First-principles data

H3PO4-assisted hydrolysis of the Si–N bond in the silicon nitride cluster model Si(NHSiH3)(OH)2-NHSiH3 in aqueous solution, 3 additional explicit water molecules, 1 M etchant, associative mechanism by ωB97M-V/SMD//B3LYP-D4 (remark: this method missed its lab check) -> Eel(reactant complex) − Eel(separated reactants) -50.6 kJ/mol, electronic energy of transition state 1 (silicon–oxygen bond formation) referenced to the infinitely separated reactants -29.4 kJ/mol, electronic energy of the first intermediate (adduct) relative to the separated reactants -51.1 kJ/mol, second-step (H transfer) transition-state electronic energy relative to the reactants at infinite separation -46.9 kJ/mol, electronic energy change on forming the second intermediate (an adduct) from the isolated reactants -55.1 kJ/mol, electronic energy change from the separated reactants to transition state 3 (hydrogen transfer) -36.1 kJ/mol
Co2HfSi2 (I4/mmm, No. 139), (001)-oriented single crystal, current in the (001) plane at 90° to [100], completely diffuse boundary scattering at the surfaces by r2SCAN + a Boltzmann size-effect model (remark: not checked against measurements; its bulk resistivity comes from a calculation that missed its lab check) -> 295 K resistivity of a square nanowire, 5 nm × 5 nm cross-section 54.6 μΩ cm, 295 K resistivity of a square nanowire, 10 nm × 10 nm cross-section 36.7 μΩ cm, 295 K resistivity of a square nanowire, 20 nm × 20 nm cross-section 27.1 μΩ cm